NbPtS3Se (Pm), neutral Pt vacancy, 24-atom cell, from the pure elements by DFT (LDA) (remark: doubtful: it includes the strain energy of another functional's geometry) → formation energy 1.31 eV
Se (P212121), neutral Li interstitial, 32-atom cell, from the pure elements by vdW-DF-cx (remark: doubtful: it includes the strain energy of another functional's geometry) → formation energy -1.31 eV
Y2Ir4GaGe3 (yttrium iridium gallium germanide) (P-4m2), neutral vacant iridium site (Va_Ir) (site 3 of 3), 30-atom cell, from the pure elements by DFT-r2SCAN → formation energy 1.21 eV
Zr2VAl3 intermetallic (R-3m), neutral aluminum on the zirconium site (Al_Zr), 24-atom cell, from the pure elements by DFT (LDA) (remark: doubtful: it includes the strain energy of another functional's geometry) → formation energy 0.87 eV
YScAlN3 (P3m1), neutral Sc vacancy (site 1 of 2), 48-atom cell, from the pure elements by SevenNet-l3i5 (machine-learned potential) → formation energy 7.72 eV
ZrVRh6 intermetallic (P4/mmm), neutral rhodium on the vanadium site (Rh_V), 32-atom cell, from the pure elements by MACE-MPA-0 (machine-learned potential) → formation energy 1.90 eV
GeNb2SiSb2 (P-4m2), neutral native germanium interstitial (Ge_i), 24-atom cell, from the pure elements by AM05 (remark: doubtful: it includes the strain energy of another functional's geometry) → formation energy 4.60 eV
Ba9In4 (P-1), neutral In vacancy, 26-atom cell, In-rich by AM05 (remark: doubtful: it includes the strain energy of another functional's geometry) → formation energy 2.07 eV
SrMg2ScAu4 intermetallic (R-3m), neutral gold on the magnesium site (Au_Mg), 32-atom cell, from the pure elements by SOGGA → formation energy 0.37 eV
Rb2CaThSe4 (P2/m), neutral Th interstitial, 32-atom cell, from the pure elements by DFT-r2SCAN → formation energy 3.36 eV
Cd2In2O5 (cadmium indium oxide) (R3m), neutral vacant indium site (Va_In) (5-fold site), 36-atom cell, from the pure elements by r2SCAN+D4 → formation energy 8.73 eV
La2CdZnAs2O2 (P-4m2), neutral vacant lanthanum site (Va_La), 32-atom cell, from the pure elements by GAM (remark: doubtful: it includes the strain energy of another functional's geometry) → formation energy 6.30 eV
ZrRuSi (zirconium ruthenium silicide) (Cc), neutral ruthenium on the silicon site (Ru_Si) (next to 6 Ru and 3 Zr), 36-atom cell, from the pure elements by DFT-PBEsol → formation energy 2.34 eV
Ni3InSn5 intermetallic (P6/mmm), neutral interstitial nitrogen atom (N_i), 27-atom cell, from the pure elements by SOGGA11 (remark: doubtful: it includes the strain energy of another functional's geometry) → formation energy 1.73 eV
ordered Sc0.5Al0.5N (Pmc2_1), neutral native aluminum interstitial (Al_i), 32-atom cell, from the pure elements by DFT-PBEsol → formation energy 4.00 eV
Sc3Cu6Ga5 intermetallic (C2/m), neutral vacant scandium site (Va_Sc) (12-fold site), 28-atom cell, from the pure elements by DFT-PBEsol → formation energy 2.99 eV
Mg3Zn8Ga intermetallic (Cm), neutral vacant zinc site (Va_Zn) (site 4 of 6), 36-atom cell, from the pure elements by DFT-r2SCAN → formation energy 0.33 eV
hexagonal Cu3P, neutral vacant copper site (Va_Cu) (site 4 of 4), 24-atom cell, P-rich by DFT (LDA) (remark: doubtful: it includes the strain energy of another functional's geometry) → formation energy 0.29 eV
CdHg6Te7 (cadmium mercury telluride) (Cm), neutral vacant tellurium site (Va_Te) (site 7 of 7), 42-atom cell, from the pure elements by r2SCAN+SOC (remark: doubtful: it includes the strain energy of another functional's geometry) → formation energy 1.58 eV
Cs2Ga3 (Fmmm), neutral Cs vacancy (18-fold site), 30-atom cell, Cs-rich by DFT-HSE06 (remark: doubtful: it includes the strain energy of another functional's geometry) → formation energy 0.27 eV
Bi2Sb2S3 (R-3m), neutral S vacancy (6-fold site), 28-atom cell, from the pure elements by SG4 (remark: doubtful: it includes the strain energy of another functional's geometry) → formation energy 2.04 eV
Cd2HgZn2S5 (Cm), neutral Zn vacancy (site 1 of 2), 30-atom cell, from the pure elements by DFT-r2SCAN → formation energy 4.48 eV
Ag4Cu3 intermetallic (R-3m), neutral silver on the copper site (Ag_Cu) (next to 12 Cu), 28-atom cell, Ag-rich by r2SCAN+SOC (remark: doubtful: it includes the strain energy of another functional's geometry) → formation energy 0.22 eV
Ba3Pt7Sn2 (C2/m), neutral C interstitial, 36-atom cell, from the pure elements by TM (remark: doubtful: it includes the strain energy of another functional's geometry) → formation energy 1.52 eV